Computed values

TaW4Ir5 in No. 123 by r²SCAN-L → calculated band gap 0.00 eV
PdNi4Cu4 in I4/mmm by DFT-r2SCAN → density of states within about 0.2 eV of the Fermi level 0.757 states/eV per atom, spin polarisation near the Fermi level -55.67 %, largest spin moment on one atom 0.566 μB
D022 Pd3In, Rh replacing Pd (site 2 of 2), 1 in 24 by DFT-HSE06 (remark: doubtful: it includes the strain energy of another functional's geometry) → substitution energy 0.94 eV
InGaAl4Sb6 in P1, neutral Al vacancy (site 4 of 4), 24-atom cell, from the pure elements by PET-OMat-S (machine-learned potential) → formation energy 2.24 eV
Zr2NiAu3Al2 in No. 156, Ti replacing Zr (next to 6 Al, 7 Au and 1 Ni), 25% Ti by DFT-r2SCAN → lattice constant a 4.330 Å, lattice constant c 8.462 Å, mean distance from the doped site to its 14 nearest neighbours 3.019 Å, change in volume per atom -1.724 %
Y3NiLi2Al3 in No. 189 by DFT-PBEsol → lattice constant a 6.985 Å, lattice constant c 4.190 Å, density 3.941 g/cm³, mean distance to the nearest neighbour 2.708 Å, mean distance from Li to its 9 nearest neighbours 2.929 Å
WRuCu2Al6 in Amm2, (010) surface, 8.5 Å film by PET-OMAD-S (machine-learned potential) → surface energy 1.50 J/m²
K2LaRuO6 in No. 225, Ba replacing K, 1 in 6 by PBEsol+DMFT → largest lasting moment of a d shell in the paramagnet 0.970 μB, largest instantaneous moment of a d shell 1.889 μB
Nb2In in I4/mmm, Cr substituting for Nb, 1 in 18 by DFT-PBEsol → substitution energy 0.61 eV
H3OBr in No. 160 by rVV10 → calculated smallest direct gap 3.923 eV
WFe2Ni in No. 119, (100) surface, 7.2 Å film by HSEsol → calculated band gap 0.00 eV
CrIrCo2 in Cmcm, (001) surface, 8.0 Å film by N12 (remark: doubtful) → density of states within about 0.2 eV of the Fermi level 1.249 states/eV per atom, spin polarisation near the Fermi level -28.03 %, largest spin moment on one atom 1.651 μB
AgPd11Cu4B2 in No. 6, far pair by optB88-vdW (remark: doubtful: the cells may differ in a second way, such as a distortion that only some of them made, so their differences needn't come from the stated change) → density of states within about 0.4 eV of the Fermi level 0.458 states/eV per atom
RuCo4In2Ga in No. 107 by DFT-PBEsol → formation energy 0.09 eV per atom
Pd3Ge4 in No. 166 by DFT-PBEsol → volume 17.1 Å³ per atom
USbSe in No. 129, (100) surface, 4.1 Å film by PBEsol+SOC → surface energy 0.83 J/m²